{"formula": "pristine Ru(0001) compared to a-Ta2O5 with a surface OH density of 4.7 per nm²", "case": "initial uptake of bis(ethylcyclopentadienyl)ruthenium after the inhibitor bis(dimethylamino)dimethylsilane (100 Pa; a full layer wherever it stays), precursor at 10 Pa", "xc": "transition-state theory on r2SCAN+rVV10 (no better than guessing on published processes)", "remark": "this method missed its lab check on sticking probabilities; first steps on ideal surfaces, not a film's selectivity; one patch of a glass that a learned potential made; the slab has a lower form; this approach missed its lab check on selectivity; uptake on Ru(0001) is rough", "orders of magnitude by which uptake on Ru(0001) is faster than on Ta2O5 at 150 °C": 64.0}